First-principles data

| crystal | symmetry | theory | band narrowing at E_F from r2SCAN to G0W0 [%] | r2SCAN+G0W0 occupied QP bandwidth [eV] | quasiparticle renormalization factor Z at E_F from G₀W₀ on top of r²SCAN |
|---|---|---|---|---|---|
| KBaHgSbO6 | F-43m | G0W0@r²SCAN | -3 | 7.34 | 0.54 |
| Sb2O3F3 | No. 38 | G0W0@r²SCAN | -4 | 2.20 | 0.59 |
| Ca3SnBr3 | No. 221 | G0W0@r²SCAN | 11 | 0.87 | 0.53 |
| KBa3Zr2Nb2O12 | P-4m2 | G0W0@r²SCAN | 5 | 0.35 | 0.59 |
| Ba2SnSbO6 | No. 225 | G0W0@r²SCAN | -7 | 10.74 | 0.68 |
| Ba2BiF2 | No. 139 | G0W0@r²SCAN | -1 | 2.21 | 0.66 |
| BaNb3S6 | P-62m | G0W0@r²SCAN | -3 | 0.79 | 0.60 |
| Sb5Se5S2 | No. 12 | G0W0@r²SCAN | -5 | 6.69 | 0.72 |